When Ba4PoTe3 (Pm-3m) is calculated with PBEsol, the mean atomic volume is 42.5 Å3/atom.

When PbHg2ZnTe4 (Pmm2) is calculated with PBEsol, the mean atomic volume is 35.2 Å3/atom.

We ran HSE06 on LaInS2 (Pmma) and found that its mean atomic volume is 25.4 Å3/atom.

When ordered CdS₀.₂₅Te₀.₇₅ (Pmn2₁, No. 31) is calculated with SevenNet-l3i5 (machine-learned potential), the mean atomic volume is 33.7 Å3/atom.

We ran HISS on CdVPd₂ (P4/mmm, No. 123) and found that its mean atomic volume is 15.2 Å3/atom.

We ran r2SCAN+SOC on Al₄NAs₂Bi (I4̄, No. 82) and found that its mean atomic volume is 20.6 Å3/atom.

When BiAsSe (C2/m, No. 12) (at a pressure of 0.5 GPa) is calculated with HSE06+D3(BJ), the mean atomic volume is 25.7 Å3/atom.

When NbW₂Mo₉ (Immm, No. 71) is calculated with r2SCAN+SOC, the mean atomic volume is 15.9 Å3/atom.